compound & space group & system & theory & remark & surface energy [J/m2] \\
\hline
Cr2AlC & R-3m & (11-20) surface, 5.6 Å film & LDA & doubtful: it includes the strain energy of another functional's geometry & 3.31 \\
(112̄0)-oriented AsBeHSr surface & P3m1 & 7.9 Å film & r2SCAN+D3(BJ) & - & 1.00 \\
(010)-oriented AsCaZn surface & C2/m & 8.4 Å film & r2SCAN+rVV10 & - & 0.84 \\
(100)-oriented AgO₂Rb surface & Cmcm & 4.6 Å film & r2SCAN+rVV10 & - & 0.25 \\
(101̄0)-oriented Mo₂Nb₄W₃ surface & P3̄m1 & 3.9 Å film & HSE06 & doubtful: it includes the strain energy of another functional's geometry & 3.23 \\
(112̄0)-oriented CuIrS₂ surface & R3̄m & 3.6 Å film & rev-vdW-DF2 & doubtful: it includes the strain energy of another functional's geometry & 1.01 \\
Zr5Ru & C2/m & (100) surface, 10.2 Å film & optB88-vdW & doubtful: it includes the strain energy of another functional's geometry & 1.77 \\
(100)-oriented CoO₆PtSr₂ surface & I4/m & 7.9 Å film & LDA & doubtful: it includes the strain energy of another functional's geometry & 1.40 \\